Calculated properties

According to r2SCAN+rVV10, polar Pca2₁ Hf₀.₅Zr₀.₅O₂ containing Sc on 12.5% of cation sites together with compensating O-site vacancies on 3.12% of O sites (relaxed lattice parameters and positions (zero stress), one Hf₁₄Zr₁₄Sc₄O₆₂ SQS, no configurational averaging) has a mean qB(Sc) of 2.12 e, a mean qB(Hf) of 2.73 e, a mean qB(Zr) of 2.68 e and a mean qB(O) of -1.36 e. At the r2SCAN+rVV10 level, Sc:ZrO₂ in the antipolar Pbca phase, 6.25 cation% Sc, with compensating V_O on 1.56% of O sites (coherent with the (111) plane of the polar phase at +3% biaxial strain, in its own most stable orientation, one SQS supercell (Zr₃₀Sc₂O₆₃)) shows a mean qB(Sc) of 2.12 e, a mean qB(Zr) of 2.69 e and a mean qB(O) of -1.35 e. According to r2SCAN+rVV10, antipolar orthorhombic (Pbca) ZrO₂ co-doped with 12.5 cat.% Sc and 12.5 cat.% Ta (relaxed lattice parameters and positions (zero stress), one Zr₂₄Sc₄Ta₄O₆₄ SQS, no configurational averaging) has a mean qB(Sc) of 2.13 e, a mean qB(Zr) of 2.69 e, a mean qB(Ta) of 3.04 e and a mean qB(O) of -1.33 e. According to r2SCAN+rVV10, polar orthorhombic (Pca21) Hf0.5Zr0.5O2 with Sc on 6.25% of the cation sites and compensating vacancies on 1.56% of the O sites (clamped to the polar phase's (111) plane at +2% biaxial strain, in its own lowest orientation, one quasi-random Hf15Zr15Sc2O63 cell) has a mean qB(Sc) of 2.12 e, a mean qB(Hf) of 2.73 e, a mean qB(Zr) of 2.69 e and a mean qB(O) of -1.36 e.